Simulation summary

formula; symmetry; method; remark; formation energy from the elements [eV per atom]
Si3CSn2; Imm2; PBE; doubtful: it includes the strain energy of another functional's geometry; 0.5